DFT results

formula	symmetry	case	method	remark	result	expt.
WSSe	P-6m2	Bi_{W} center (next to 6 S), 1/8 substitution	r2SCAN+rVV10	doubtful: it includes the strain energy of another functional's geometry	substitution energy 5.5 eV	-
tetragonal MgH₂	-	(001) face, 13.5 Å thick film	DFT (r2SCAN)	-	distance between the top and bottom atomic planes of the slab 12.20 Å; minimum atomic pair distance r_min 1.825 Å	-
Hf₂TiN₃	C2/m	neutral Hf_{Ti} center, calculated in a cell of 36 atoms	DFT (PBE)	-	D(E) averaged from about 0.4 eV below to about 0.4 eV above E_F 0.352 states/eV per atom	-
orthorhombic SrHfO₃	Pnma	(001) face, 8.6 Å thick film	DFT (r2SCAN)	-	average nearest-neighbor distance 2.107 Å; distance between the top and bottom atomic planes of the slab 7.611 Å; minimum atomic pair distance r_min 1.922 Å	-
InGa2Al2Sb5	R3m	-	PET-OMat-S+D3(BJ) (machine-learned potential)	-	formation enthalpy 0.0 eV/atom	-
FeB-type TiSi	Pnma	(100) surface, 13.1 Å film	DFT (PBE)	-	D(E) averaged from about 0.2 eV below to about 0.2 eV above E_F 0.549 states/eV per atom	-
SnSb	P4/mmm	(100) face, 15.5 Å thick film	DFT (PBE)	-	E_vac − E_F 4.0 eV	-
ordered Sn₀.₅Ge₀.₂₅Si₀.₂₅O₂	Cmm2	neutral V_{Sn} center (site 1 of 2), 24-atom host supercell, chemical potentials taken from the elemental phases	WC	doubtful: it includes the strain energy of another functional's geometry	formation energy 10.4 eV	-
SnGeSi₄	P-1	neutral V_{Sn} center, 36-atom host supercell, chemical potentials taken from the elemental phases	vdW-DF-cx	doubtful: it includes the strain energy of another functional's geometry	formation energy 3.1 eV	-
beta-tridymite SiO2	P63/mmc	-	DFT (PBEsol)	-	formation enthalpy -2.8 eV/atom	SiO2 (α quartz, P3121): formation enthalpy = -910 kJ/mol (298 K)
ordered Ta₀.₂₅Nb₀.₇₅SSe	P3m1	-	PBE+D3(BJ)	-	unit-cell parameter a 3.363 Å; cell parameter along the c axis 23.96 Å	-
GeTiO₃	R-3	-	MACE-MPA-0 (machine-learned potential)	doubtful: it includes the strain energy of another functional's geometry	formation enthalpy -2.4 eV/atom	-
Ta₃Cu	Pm-3m	(111) face, 4.6 Å thick film	PW91	-	E_vac − E_F 4.3 eV	-
Sb₂Te₃	Pnma	nanosheet, 2-layer slab	PBE0@PBE	-	valence band maximum below the vacuum level 5.1 eV	-
ordered SnS₀.₇₅Se₀.₅Te₀.₇₅	Pm	Cl_{Se} center (site 1 of 2), 1/4 substitution	PBE+D3(BJ)	-	substitution energy -0.8 eV	-
ordered GaSe₀.₇₅S₀.₂₅	P3m1	Hg_{Ga} center (site 6 of 8), 1/24 substitution	PBE+D3(BJ)	-	substitution energy 1.4 eV	-
HgZnS2	R3m	(11-20) surface, 4.0 Å film	DFT (PBEsol)	-	electron affinity (EA) 4.0 eV	-
SnSi7C8	Pm	-	hybrid DFT (HSE06)	-	computed largest gap near E_F 2.367 eV; computed E_gap (HOMO-LUMO) 2.367 eV	-
wurtzite InAs	P63mc	(11-20) surface, 6.4 Å film	DFT (PBE)	-	electron affinity (EA) 4.1 eV	InAs (zincblende, F-43m): electron affinity = 4.92 eV (298 K)
La2Si3N4O3	P-421m	-	DFT (PBE)	-	V/N 13 Å³ per atom	-
CoP	Pnma	(001) surface, 13.7 Å film	revPBE	-	D(E) averaged from about 0.2 eV below to about 0.2 eV above E_F 0.428 states/eV per atom	-
Ge₂MoCrTe₆	R3	-	PBE+D3(BJ)	-	computed bandgap energy 0.0 eV	-
GaAlO₃	P1	-	DFT (PBEsol)	-	unit-cell parameter a 2.984 Å; unit-cell parameter b 5.738 Å; cell parameter along the c axis 6.201 Å	-
Hf3ZrO8	I-42m	neutral O vacancy (4-fold site), 24-atom cell, from the pure elements	DFT (PBE)	doubtful: it includes the strain energy of another functional's geometry	formation energy 6.0 eV	-